DFT results

formula; system; method; remark; polar displacement of the metal atoms along the armchair direction at s = 0.16 Å [Å]; polar displacement of the metal atoms along the armchair direction at s = 0.3 Å [Å]; polar displacement of the metal atoms along the armchair direction at s = 0.44 Å [Å]; polar displacement of the metal atoms along the armchair direction at s = 0.59 Å [Å]; polar displacement of the metal atoms along the armchair direction at s = 0.75 Å [Å]
single-layer SnS-type Sn2STe with upper Sn/S and lower Sn/Te atoms; uniform polarization reversal at fixed lattice, s is the path length over all atoms; r2SCAN+rVV10; not checked against measurements; 0.41; 0.33; 0.24; 0.13; 0.00